Within DD-r2SCAN, Sb replacing Ga (Sb_Ga) in gallium(III) phosphide (global-minimum configuration found for each charge state) (remark: not checked against measurements) is found to have a transition level above valence band (+2/+1) of 1.03 eV, a pressure coefficient of the transition level's height above the valence band (+2/+1) of 13 meV/GPa and a pressure coefficient of the transition level's depth below the conduction band (+2/+1) of -31 meV/GPa.
Within DFT-LDA, a two-layer WSSe stack with atomic planes Se, W, S, S, W, Se from bottom to top, under interlayer sliding from AbA BcB into AbA CaC stacking (strain: -4% biaxial, stacking order: bottom → top, anions: uppercase) (remark: not checked against measurements) is found to have a 2D elastic constant C11 of one layer of 199.5 N/m and a 2D elastic constant C12 of one layer of 35.3 N/m.
Within HSE06 hybrid DFT, O on C's site next to Sc on Si's site in 4H-SiC (P63mc) (in its lowest form at each charge) (remark: a charge isn't stable at this strain; not checked against measurements) is found to have a transition level above the valence band top at -2% biaxial strain in the (001) plane (+1/0) of 2.510 eV.
Within r2SCAN ΔSCF on r2SCAN+rVV10 geometries, a surface Ga atom (bonded to 3 O, and to O of the adsorbate; level with the adsorbate-free surface's top heavy atom) beside reacted AlMe2(OiPr) (split into C4H10AlO (on Ga and O) and CH3 (on Ga)) on adsorbate-free β-Ga2O3(010) (adsorbed at a surface density of 0.73 × 10¹⁴ per cm²) (remark: its lab check passed, but had no case like this; the surface is metastable, as it has a lower form; its calibration, in a metal, may not carry over; other products may be lower) is found to have a core-level Ga 2p3/2 binding energy (from the vacuum level of the adsorbate-free surface, calibrated to one measured line) of 1123.50 eV.
Within HSE06 hybrid DFT, W replacing Si (W_Si) in zirconium orthosilicate (I4_1/amd, no. 141) (remark: a further charge may be stable) is found to have a highest stable charge of 2 e.
the reaction SiH2Cl2* → SiH2Cl* + Cl* on Si-terminated TaSi2(10-12) precovered with 6.5 I per nm² (1.53 nm² cell) was studied in r2SCAN+rVV10//rev-vdW-DF2 (remark: the same calculation in rev-vdW-DF2 missed its lab check on clean surfaces' barriers; the surface itself rearranges; an adsorbed state may be short-lived; the layer rearranges into a higher form than its reference, and a lower one may exist; the search may have missed a lower arrangement of the layer), where its reverse activation barrier from the separately adsorbed products equals 0.87 eV.
the product complex (PC) of the gas-phase protolysis reaction Ta(N(CH3)2)5 + CH3OH → Ta(N(CH3)2)4(CH3O) + HN(CH3)2 (calculated as a singlet) was studied in ωB97X-D3(BJ), where its Ta-N distance (bond that the reaction breaks) equals 2.45 Å, its Ta-N Mayer bond order (bond that the reaction breaks) equals 0.32, its H-O distance (bond that the reaction breaks) equals 2.15 Å, its H-O Mayer bond order (bond that the reaction breaks) equals 0.00, its Ta-O distance (bond that the reaction forms) equals 1.99 Å and its Ta-O Mayer bond order (bond that the reaction forms) equals 0.92.
The reaction O-SiMe3* + O3 → O-SiMe2(CH2-OOOH)* (oxidant's insertion; following O-H* + SiMe3(NMe2) → O-SiMe3* + HNMe2; the grafted Si is bonded to one O of the surface) on α-cristobalite SiO2(101) with 4.9 single silanols per nm² (1.63 nm² cell) was studied in rev-vdW-DF2//r2SCAN+rVV10 (remark: not checked against measurements; a spin crossing wasn't calculated; one determinant describes ozone poorly), where its activation barrier (largest rise from a minimum to a saddle) equals 0.82 eV and its reverse barrier (largest rise from a minimum to a saddle) equals 2.32 eV.